Calculated properties

crystal	functional	remark	log10(kf/s⁻¹) at 200 °C, per site at unit coverages	log10(kf/s⁻¹) at 300 °C, per site at unit coverages	log10(kf/s⁻¹) at 400 °C, per site at unit coverages	common logarithm of the rate constant of the back reaction in s⁻¹ per site, at 300 °C and unit coverages
Ta(CH₃)(NH₂)Cl₂* + H* → Ta(NH₂)Cl₂* + CH₄* on the N-terminated ε-TaN(10-11) surface	harmonic transition-state theory on optB88-vdW//rev-vdW-DF2	the same calculation in rev-vdW-DF2 missed its lab check on barriers; a lower path, on which other bonds change too, may exist; a much lower path may exist	-5.2	-1.9	0.5	1.0